DFT results

- reaction HCl* + O* → OH* + Cl* on Al/Cu-terminated η2-CuAl(001) (axes b < c < a): RPBE//rev-vdW-DF2 (remark: not checked against measurements) ΔE of reaction with adsorbates at infinite separation -1.67 eV
- the reaction cyclo[CH(SiH3)CHCHCHCH]* → cyclo[CH(SiH2)CHCHCHCH]* + H* on Mo/Si-terminated tetragonal MoSi2(110): rev-vdW-DF2 (remark: not checked against measurements) ΔE of reaction with adsorbates at infinite separation -0.11 eV
- CCCHCHO* + O* → CCCHCO* + OH* on Rh(100): rev-vdW-DF2 (remark: not checked against measurements) ΔE of reaction with adsorbates at infinite separation -0.03 eV
- Al(CH3CH(CH2)CH3)_ads → Al_ads + CH3CH(CH2)CH3_ads on Ni2Al3(10-11) (Al termination): optB88-vdW//rev-vdW-DF2 (remark: this method puts whole depositions too far uphill) ΔE of reaction with adsorbates at infinite separation -0.24 eV
- surface reaction Ir(acac)2(ads) + O(ads) → Ir(CH3C(O)CHC(CH2)O)(acac)(ads) + OH(ads) on Ir(100), acac: acetylacetonate: r2SCAN+rVV10//rev-vdW-DF2 (remark: this method puts whole depositions too far uphill) ΔE of reaction with adsorbates at infinite separation -0.91 eV
- amorphous Si2N2O terminated with 1.7 NH2, 3.4 OH and 3.4 NH groups per nm², etch step (*O)SiF3 + H2O(g) → *OH + SiF3(OH)(g) (H2O breaking the last Si-O back bond; once the site has reacted with 2 HF; the site also has a dative bond to *NH2), at the Si initially bonded to F at 1.64, 1.64 and 1.67 Å, N at 1.74 Å and O at 1.77 Å, breaking its 1.77 Å bond, 1.18 nm² cell: r2SCAN+rVV10 (remark: not checked against measurements; its edge-sharing tetrahedra may be unusually reactive; one patch of a glass that a learned potential made; one site of one small amorphous model; other bonds change too; the reference surface relaxed to a lower form; the surface is metastable, as it has a lower form) ΣE(isolated products) − ΣE(isolated reactants) 0.11 eV, relative energy of the adsorbed product state (separated reactants = 0) -0.65 eV, desorption energy of the gas-phase product 0.75 eV
- Al(CH3)Cl(ads) → Al(CH3)(ads) + Cl(ads) on Al/Cu-terminated θ-CuAl2(101): r2SCAN+rVV10//rev-vdW-DF2 (remark: this method puts whole depositions too far uphill) ΔE of reaction with adsorbates at infinite separation -0.14 eV
- hydroxylated α-cristobalite SiO2(101) with 4.9 single silanols per nm², reaction O-Ta(NMe2)4* + OH → O-Ta(NMe2)3(OH)* + NMe2 (ligand's substitution by a radical; following O-H* + Ta(NMe2)5 → O-Ta(NMe2)4* + HNMe2; the grafted Ta is bonded to one O of the surface), slab model with a 1.63 nm² lateral cell: HSE06-D3(BJ)//r2SCAN+rVV10 (remark: not checked against measurements) energy change on going from the separated reactants to the separated products -1.70 eV, energy change from separated reactants to products still adsorbed on the surface -1.96 eV, desorption energy of the gaseous product 0.26 eV
- clean GaN (10-10) facet, reaction Si2H6(g) → SiH3* + SiH3* (dissociative adsorption; SiH3 goes to the Ga atom and SiH3 to the N atom) at two bonded surface atoms (bare Ga and bare N), slab model with a 1.32 nm² lateral cell: r2SCAN+rVV10 (remark: not checked against measurements) overall reaction energy, from the separated reactants to the product -2.86 eV
- reaction AlF2I* → AlFI* + F* on Al-terminated D023-ZrAl3(110): r2SCAN+rVV10//rev-vdW-DF2 (remark: this method puts whole depositions too far uphill) ΔE of reaction with adsorbates at infinite separation 0.31 eV
- F-terminated Ge(110) with one F per top-layer Ge atom, etch step (*Ge)(*GeF)GeF2 + H(g) → (*GeF)GeHF2 + *Ge• (H• breaking the Ge-Ge back bond; once the site has reacted with 1 F2), periodic surface cell, 1.36 nm² in area: RPBE//r2SCAN+rVV10 (remark: not checked against measurements) reaction energy ΔEr from the isolated reactants to the product -2.45 eV
- amorphous Si3N4 slab bearing 4.3 NH2 and 4.3 NH per square nanometer of surface, etch step (*N)2(*NH)SiF + HF(g) + HF(g) → (*N)(*NH)SiF2 + *NH + HF(g) (HF breaking the Si-N back bond (to *N), with a second HF as the proton's relay), Si center, neighbors before reaction F (1.61 Å), N (1.70 Å), N (1.78 Å) and N (1.82 Å), scission of the 1.78 Å bond, 1.16 nm² cell: r2SCAN+rVV10 (remark: not checked against measurements; one patch of a glass that a learned potential made; one site of one small amorphous model; the surface is metastable, as it has a lower form) reaction energy ΔE at the most favourable site found (isolated reactants to isolated products) -2.25 eV
- CHC(C)O* dissociation into CCO* and CH* on the Al/Ru-terminated RuAl(110) surface: rev-vdW-DF2 (remark: not checked against measurements) ΔE of reaction with adsorbates at infinite separation -0.80 eV
- surface-fluorinated α-Al2O3(0001), 15.3 F nm⁻², ligand transfer F* + B(CH3)3 → CH3* + BF(CH3)2, which hands CH3 to a top Al atom (originally bonded to 3 O and 3 F), periodic surface cell, 1.37 nm² in area: RPBE//r2SCAN+rVV10 (remark: not checked against measurements; a surface atom is also pulled from its site) reaction energy with products still adsorbed, relative to the separated reactants 1.85 eV
- reaction Hf(N(CH3)2)3Cp(NH)* + H* → Hf(N(CH3)2)2Cp(NH)* + HN(CH3)2* on Hf/N-terminated HfN(100): rev-vdW-DF2 (remark: this method puts whole depositions too far uphill) ΔE of reaction with adsorbates at infinite separation 0.09 eV
- GaF3(01-12) surface at its five-coordinated site, ligand transfer F* + GeCl4 → Cl* + GeFCl3, which hands Cl to a top Ga atom (originally bonded to 5 F), periodic surface cell, 2.01 nm² in area: r2SCAN+rVV10 (remark: not checked against measurements; the ligand ends on another atom) reaction energy from the most strongly bound state found to the separated products 1.27 eV
- the reaction NH3* → NH2* + H* on Ru(10-15) precovered with 1.8 (Cp) per nm², 1.69 nm² cell: rev-vdW-DF2 (remark: not checked against measurements) ΔE of reaction with adsorbates at infinite separation -0.70 eV
- amorphous InGaZnO4 with 6.9 OH per nm², reaction O-InEt2* + H2O → O-InEt(OH)* + C2H6 (co-reactant's ligand exchange; following O-H* + InEt3 → O-InEt2* + C2H6; the grafted In is bonded to two O of the surface), 1.16 nm² cell: RPBE//r2SCAN+rVV10 (remark: not checked against measurements; one patch of a glass that a learned potential made; other bonds change too) final-state energy with the by-product desorbed, referenced to the isolated reactants -0.60 eV, relative energy of the adsorbed product state before desorption (separated reactants = 0) -0.13 eV, desorption energy of the gas-phase product -0.47 eV
- hydroxylated monoclinic HfO2(-111), with 2.3 terminal OH and 2.3 bridging OH per nm², reaction O-Hf(NMe2)3* + O3 → O-Hf(NMe2)2(NMeCH2-OOOH)* (oxidant's insertion; following O-H* + Hf(NMe2)4 → O-Hf(NMe2)3* + HNMe2; the grafted Hf is bonded to two O of the surface), 1.31 nm² cell: rev-vdW-DF2//r2SCAN+rVV10 (remark: not checked against measurements) E(product, best site found) − E(separated reactants) -2.52 eV
- reaction Ti(cyclo[CCHCHCHCH])(N(CH3)2)3* → Ti(N(CH3)2)3* + cyclo[CCHCHCHCH]* on Si/Ti-terminated C54-TiSi2(131) (axes a < b < c): rev-vdW-DF2 (remark: this method puts whole depositions too far uphill; an adsorbate's ring lies on the surface, and has nearly left its metal) ΔE of reaction with adsorbates at infinite separation -1.97 eV
- amorphous SnO2, reaction Sn-O + CH3OH → Sn-OCH3 + H-O of one molecule with one Sn-O bond, at one 2.28 Å bond picked as typical, with the attacked Sn bonded to 6 O, and the leaving O to 3 Sn at angles of 100° and 136° to the bond: PBE0-D3(BJ) on r2SCAN+rVV10 geometries (remark: the same calculation in r2SCAN+rVV10 missed its lab check on reaction energies; a learned potential made the glass; other bonds change too; the search is unsure in glasses with a metal; the molecule falls apart with no barrier) ΔEr with respect to the isolated gas molecule and the empty glass host (exothermic if < 0) 3.33 eV
- amorphous Si28B6P4O75 (BPSG, 3 B : 2 P : 14 Si), reaction P=O + H2 → P(H)-OH of one molecule with one P=O bond, mean value for 3 representative bonds: PBE0-D3(BJ) on r2SCAN+rVV10 geometries (remark: the same calculation in r2SCAN+rVV10 missed its lab check on reaction energies; the glass is a bond-switching model) ΔEr with respect to the isolated gas molecule and the empty glass host (exothermic if < 0) 0.58 eV
- MgF2 (110), ligand transfer F* + Al(CH3)3 → CH3* + AlF(CH3)2, which hands CH3 to a top Mg atom (originally bonded to 5 F; already with 1 CH3 in place of as many F), periodic surface cell, 1.58 nm² in area: rev-vdW-DF2//r2SCAN+rVV10 (remark: not checked against measurements; the product has a lower form) energy change of reaction, separated reactants to products after desorption 1.97 eV
- hydroxylated bixbyite In2O3(111) with 3.4 bridging OH/nm², reaction OH* + H2S → SH* + H2O (surface group's replacement), slab model with a 1.78 nm² lateral cell: ωB97M-V//r2SCAN+rVV10 (remark: not checked against measurements; the product isn't quite the equation's) energy change on going from the separated reactants to the separated products -0.58 eV, energy change from separated reactants to products still adsorbed on the surface -0.98 eV, desorption energy of the gaseous product 0.40 eV